{"compound": "C1 Ge3 Pr5", "space_group": "P6_3/mcm, hexagonal", "method": "r2SCAN", "reflectance at 450 nm [%]": 40, "reflectance at 550 nm [%]": 44, "reflectance at 633 nm [%]": 43, "reflectance at 650 nm [%]": 44}
{"compound": "Ge6 Ni7 Zr4", "space_group": "Im-3m, cubic", "method": "r2SCAN", "reflectance at 450 nm [%]": 46, "reflectance at 550 nm [%]": 49, "reflectance at 633 nm [%]": 52, "reflectance at 650 nm [%]": 53}
{"compound": "Au2 Ca1 Mg2", "space_group": "I4/mmm, tetragonal", "method": "r2SCAN", "reflectance at 450 nm [%]": 71, "reflectance at 550 nm [%]": 77, "reflectance at 633 nm [%]": 73, "reflectance at 650 nm [%]": 72}
{"compound": "Ti3Ta2Mn3", "space_group": "Immm", "method": "r2SCAN", "reflectance at 450 nm [%]": 47, "reflectance at 550 nm [%]": 51, "reflectance at 633 nm [%]": 54, "reflectance at 650 nm [%]": 54}
{"compound": "Ga1 La4 Pt3", "space_group": "Pmm2, orthorhombic", "method": "r2SCAN", "reflectance at 450 nm [%]": 44, "reflectance at 550 nm [%]": 44, "reflectance at 633 nm [%]": 46, "reflectance at 650 nm [%]": 48}
{"compound": "Al1 Cu1 Ni1", "space_group": "P6_3/mmc, hexagonal", "method": "r2SCAN", "reflectance at 450 nm [%]": 47, "reflectance at 550 nm [%]": 48, "reflectance at 633 nm [%]": 47, "reflectance at 650 nm [%]": 50}
{"compound": "Au3 Ca1 Mg9", "space_group": "C2/m, monoclinic", "method": "r2SCAN", "reflectance at 450 nm [%]": 70, "reflectance at 550 nm [%]": 75, "reflectance at 633 nm [%]": 77, "reflectance at 650 nm [%]": 77}
{"compound": "Au2 Hf1 Zn1", "space_group": "Fm-3m, cubic", "method": "r2SCAN", "reflectance at 450 nm [%]": 45, "reflectance at 550 nm [%]": 52, "reflectance at 633 nm [%]": 46, "reflectance at 650 nm [%]": 51}
{"compound": "AgTe", "space_group": "C2/m", "method": "r2SCAN+rVV10", "reflectance at 450 nm [%]": 40, "reflectance at 550 nm [%]": 34, "reflectance at 633 nm [%]": 30, "reflectance at 650 nm [%]": 30}
{"compound": "Hf1 Sn1 Zr2", "space_group": "P4/mmm, tetragonal", "method": "r2SCAN", "reflectance at 450 nm [%]": 52, "reflectance at 550 nm [%]": 47, "reflectance at 633 nm [%]": 53, "reflectance at 650 nm [%]": 58}
{"compound": "La1 Ni1 Pd1 Sn2", "space_group": "P4/nmm, tetragonal", "method": "r2SCAN", "reflectance at 450 nm [%]": 37, "reflectance at 550 nm [%]": 46, "reflectance at 633 nm [%]": 52, "reflectance at 650 nm [%]": 52}
{"compound": "Mg1 Pd2 Sc1", "space_group": "Fm-3m, cubic", "method": "r2SCAN", "reflectance at 450 nm [%]": 39, "reflectance at 550 nm [%]": 46, "reflectance at 633 nm [%]": 48, "reflectance at 650 nm [%]": 46}
{"compound": "SrPtAl2Ge", "space_group": "I4mm", "method": "r2SCAN", "reflectance at 450 nm [%]": 54, "reflectance at 550 nm [%]": 52, "reflectance at 633 nm [%]": 49, "reflectance at 650 nm [%]": 48}
{"compound": "B4 C4 Nb7", "space_group": "Immm, orthorhombic", "method": "r2SCAN", "reflectance at 450 nm [%]": 53, "reflectance at 550 nm [%]": 57, "reflectance at 633 nm [%]": 56, "reflectance at 650 nm [%]": 56}
{"compound": "Ag2MgGaTe4", "space_group": "I-4", "method": "r2SCAN+rVV10", "reflectance at 450 nm [%]": 22, "reflectance at 550 nm [%]": 24, "reflectance at 633 nm [%]": 19, "reflectance at 650 nm [%]": 18}
{"compound": "Al2 Sc1 Ti1", "space_group": "P4/mmm, tetragonal", "method": "r2SCAN", "reflectance at 450 nm [%]": 49, "reflectance at 550 nm [%]": 51, "reflectance at 633 nm [%]": 50, "reflectance at 650 nm [%]": 50}
{"compound": "Hf3NbAl8", "space_group": "R3m", "method": "r2SCAN", "reflectance at 450 nm [%]": 57, "reflectance at 550 nm [%]": 57, "reflectance at 633 nm [%]": 58, "reflectance at 650 nm [%]": 58}
{"compound": "Ba1 Ge1 Sc1", "space_group": "P4/nmm, tetragonal", "method": "r2SCAN", "reflectance at 450 nm [%]": 44, "reflectance at 550 nm [%]": 43, "reflectance at 633 nm [%]": 41, "reflectance at 650 nm [%]": 40}
{"compound": "N3 Y2 Zr1", "space_group": "I4/mmm, tetragonal", "method": "r2SCAN", "reflectance at 450 nm [%]": 19, "reflectance at 550 nm [%]": 7, "reflectance at 633 nm [%]": 10, "reflectance at 650 nm [%]": 27}
{"compound": "Ca1 La2 N1", "space_group": "R3m, rhombohedral", "method": "r2SCAN+rVV10", "reflectance at 450 nm [%]": 32, "reflectance at 550 nm [%]": 41, "reflectance at 633 nm [%]": 50, "reflectance at 650 nm [%]": 51}
{"compound": "As2 Sc4 Se1 Te1", "space_group": "P2/m, monoclinic", "method": "r2SCAN", "reflectance at 450 nm [%]": 33, "reflectance at 550 nm [%]": 31, "reflectance at 633 nm [%]": 29, "reflectance at 650 nm [%]": 29}
{"compound": "Al2 Mg5", "space_group": "C2/m, monoclinic", "method": "r2SCAN", "reflectance at 450 nm [%]": 88, "reflectance at 550 nm [%]": 88, "reflectance at 633 nm [%]": 87, "reflectance at 650 nm [%]": 87}
{"compound": "Au2 Sb1 Zn1", "space_group": "C2/m, monoclinic", "method": "r2SCAN", "reflectance at 450 nm [%]": 72, "reflectance at 550 nm [%]": 77, "reflectance at 633 nm [%]": 78, "reflectance at 650 nm [%]": 79}
{"compound": "Al1 Cr1 O4", "space_group": "Cmmm, orthorhombic", "method": "r2SCAN+U", "reflectance at 450 nm [%]": 19, "reflectance at 550 nm [%]": 12, "reflectance at 633 nm [%]": 32, "reflectance at 650 nm [%]": 34}